DFT results

| Formula | Case | Theory | Remark | Result |
|---|---|---|---|---|
| the reaction Rh(acac)(cod)* → Rh(acac)* + cod* on Rh(111) precovered with 11.4 Al per nm² | 1.57 nm² cell, acac: acetylacetonate, cod: 1,5-cyclooctadiene | rev-vdW-DF2 | this method missed its lab check on clean surfaces' barriers; a bond is so stretched that an adsorbate may be little more than its pieces; the layer has a lower arrangement that the search missed; the barrier may be far too high, as the path may not begin at the reactant's lowest pose; the saddle has no imaginary mode on a rigid slab; the surface itself rearranges; the search may have missed a lower arrangement of the layer | forward activation barrier from the adsorbed reactant 1.25 eV |
| bond scission in HCOOH* to give HCO* and OH* on Ir(211) with a pre-existing CH2CHCH2 adlayer of density 1.8 nm⁻² | lateral cell area: 1.09 nm² | optB88-vdW//rev-vdW-DF2 | the same calculation in rev-vdW-DF2 missed its lab check on clean surfaces' barriers | forward activation barrier from the adsorbed reactant 0.46 eV; reverse activation barrier from the separately adsorbed products 1.22 eV; change in transition-state energy from the clean surface, with both energies relative to the gas 0.01 eV |
| reaction Ru(CH2CHCH2)2(cod)* → Ru(CH2CHCH2)(CH2CHCH)(cod)* + H* on Ru(0001) precovered with 7.5 O per nm² | 1.59 nm² cell, cod: 1,5-cyclooctadiene | rev-vdW-DF2 | this method missed its lab check on clean surfaces' barriers | forward activation barrier from the adsorbed reactant 0.67 eV; change in transition-state energy from the clean surface, with both energies relative to the gas 0.44 eV |